First-principles data

Crystal & System & Method & O-H distance at the transition state (a bond that the reaction breaks) [Å] & Lower bound on the transition state's imaginary frequency [cm-1] & Zero-point correction to the transition-state energy (relative to the separated reactants) [eV] \\
\hline
bare Ru(0001) & reaction iPrOH → OiPr* + H* (by O-H scission; iPrOH = isopropanol), 1.01 nm² cell & r2SCAN+rVV10 & 1.42 & 1209 & -0.26 \\
bare Cu(111) surface & reaction MeSO3H → O3SMe* + H* (by O-H scission; MeSO3H = methanesulfonic acid), 0.88 nm² cell & r2SCAN+rVV10 & 1.30 & 1241 & -0.20 \\
bare Mo(110) surface & reaction EtOH → OEt* + H* (by O-H scission; EtOH = ethanol), 1.12 nm² cell & r2SCAN+rVV10 & 1.18 & 1156 & -0.16 \\